Simulation summary

Q: What does HSE06 give for TaCo (Pnma, #62)?
A: The volume is 14.0 Å³ per atom.